DFT results

compound  space group  system  method  result  measured
ScPt2Si  Pnma  -  DFT-r2SCAN  ρ_calc 12.00 g/cm^3; energy above the lowest-energy combination of other phases 15 meV atom⁻¹; cohesive energy per atom 6.21 eV per atom; N(EF) 0.34 per eV per atom  -
Ti2WAl  Cmcm  -  DFT-r2SCAN  ρ_calc 7.98 g/cm^3; energy above the lowest-energy combination of other phases 7 meV atom⁻¹; cohesive energy per atom 5.52 eV per atom; N(EF) 0.97 per eV per atom  -
tetragonal Cu2LiAsSe4  I-4, #82  -  r²SCAN+rVV10  ρ_calc 5.05 g/cm^3; energy above the lowest-energy combination of other phases 30 meV atom⁻¹; cohesive energy per atom 3.35 eV per atom  -
orthorhombic CoBaOS  Cmcm, #63  -  DFT-r2SCAN  ρ_calc 5.29 g/cm^3; energy above the lowest-energy combination of other phases 15 meV atom⁻¹; cohesive energy per atom 4.95 eV per atom  -
monoclinic Ti2NaCl6  C2/m, #12  -  r²SCAN+U+rVV10  ρ_calc 2.63 g/cm^3  -
monoclinic MnAsO4·H2O  C2/c, #15  -  DFT-r2SCAN  ρ_calc 3.67 g/cm^3; energy above the lowest-energy combination of other phases -27 meV atom⁻¹; cohesive energy per atom 4.25 eV per atom  -
tetragonal Os2PaSi2  I4/mmm, #139  -  DFT-r2SCAN  ρ_calc 13.33 g/cm^3; energy above the lowest-energy combination of other phases -38 meV atom⁻¹; cohesive energy per atom 7.15 eV per atom; N(EF) 0.55 per eV per atom  -
monoclinic Cs3CoO6  C2/m, #12  -  r²SCAN+U  ρ_calc 4.12 g/cm^3  -
hexagonal ZnKSb  P6_3/mmc, #194  -  DFT-PBE  ρ_calc 3.87 g/cm^3; cohesive energy per atom 1.97 eV per atom  -
orthorhombic Fe3O4 (triiron tetraoxide)  Imma, #74  -  r²SCAN+U  ρ_calc 5.05 g/cm^3; energy above the lowest-energy combination of other phases 18 meV atom⁻¹  Fe3O4 (magnetite, Fd-3m): density 5.2 g/cm³ (synthetic)
hexagonal W2Ti3SiC4  P6_3/mmc, #194  NSP calculation  DFT-PBE  ρ_calc 8.57 g/cm^3; cohesive energy per atom 7.37 eV per atom; N(EF) 0.41 per eV per atom  -
diboron trioxide-I  -  NSP calculation  DFT-r2SCAN  ρ_calc 2.53 g/cm^3; cohesive energy per atom 6.72 eV per atom  B2O3 (B2O3-I (hexagonal), P3121): density 2.56 g/cm³; B2O3 (hexagonal, P3121): cohesive energy 6.4718 eV per atom (0 K)
BaCo2O4  Imm2  -  r²SCAN+U  ρ_calc 4.95 g/cm^3  -
hexagonal Rh3CaGe2  P6/mmm, #191  -  DFT-r2SCAN  ρ_calc 8.03 g/cm^3; energy above the lowest-energy combination of other phases -37 meV atom⁻¹; cohesive energy per atom 5.12 eV per atom; N(EF) 0.36 per eV per atom  -
tetragonal NH4SnI5  P-42m, #111  -  DFT-r2SCAN  ρ_calc 3.73 g/cm^3; energy above the lowest-energy combination of other phases 42 meV atom⁻¹; cohesive energy per atom 2.57 eV per atom  -
triclinic Eu4B2O9  P-1, #2  -  DFT-r2SCAN  ρ_calc 6.42 g/cm^3; energy above the lowest-energy combination of other phases 32 meV atom⁻¹; cohesive energy per atom 6.14 eV per atom  -